Simulation summary

MgFeF4 (magnesium iron fluoride) [No. 65] was studied in r2SCAN+U, where its average Bader volume per Mg atom equals 4.6 Å^3, its average Bader volume per Fe atom equals 9.5 Å^3 and its average Bader volume per F atom equals 13.8 Å^3.
Within r2SCAN, Sc8Ag2Zn intermetallic [No. 12] is found to have an average Bader volume per Sc atom of 15.4 Å^3, an average Bader volume per Ag atom of 39.4 Å^3 and an average Bader volume per Zn atom of 40.0 Å^3.
Within r2SCAN, LiLa2MnSe5 (lithium lanthanum manganese selenide) [No. 36] is found to have an average Bader volume per Li atom of 3.8 Å^3, an average Bader volume per La atom of 21.4 Å^3, an average Bader volume per Mn atom of 12.4 Å^3 and an average Bader volume per Se atom of 31.0 Å^3.
Within r2SCAN, Pd9Bi2Te (palladium bismuth telluride) [No. 123] is found to have an average Bader volume per Pd atom of 16.5 Å^3, an average Bader volume per Bi atom of 18.7 Å^3 and an average Bader volume per Te atom of 20.1 Å^3.
Within r2SCAN, YNi4Ge2 (yttrium nickel germanide) [No. 136] is found to have an average Bader volume per Y atom of 14.2 Å^3, an average Bader volume per Ni atom of 12.7 Å^3 and an average Bader volume per Ge atom of 16.2 Å^3.
Within r2SCAN, NaHoP4O12 [P21/c] is found to have an average Bader volume per Na atom of 8.9 Å^3, an average Bader volume per Ho atom of 12.8 Å^3, an average Bader volume per P atom of 2.8 Å^3 and an average Bader volume per O atom of 15.6 Å^3.
Ta4Nb2W5 intermetallic [No. 2] was studied in r2SCAN, where its average Bader volume per Ta atom equals 16.0 Å^3, its average Bader volume per Nb atom equals 15.0 Å^3 and its average Bader volume per W atom equals 18.4 Å^3.
Within r2SCAN, Cs2Mg3F8 [C2/m] is found to have an average Bader volume per Cs atom of 35.9 Å^3, an average Bader volume per Mg atom of 4.6 Å^3 and an average Bader volume per F atom of 16.3 Å^3.
Within r2SCAN, TiFeCoSn intermetallic [No. 216] is found to have an average Bader volume per Ti atom of 10.0 Å^3, an average Bader volume per Fe atom of 14.1 Å^3, an average Bader volume per Co atom of 14.1 Å^3 and an average Bader volume per Sn atom of 17.9 Å^3.
Ca4Pd2Au3 intermetallic [No. 164] was studied in r2SCAN, where its average Bader volume per Ca atom equals 13.7 Å^3, its average Bader volume per Pd atom equals 28.7 Å^3 and its average Bader volume per Au atom equals 28.6 Å^3.
LiPd7 intermetallic [No. 225] was studied in r2SCAN, where its average Bader volume per Li atom equals 3.2 Å^3 and its average Bader volume per Pd atom equals 16.2 Å^3.
Within r2SCAN, Cs2PtH6 [Fm-3m] is found to have an average Bader volume per Cs atom of 40.0 Å^3, an average Bader volume per Pt atom of 21.1 Å^3 and an average Bader volume per H atom of 10.8 Å^3.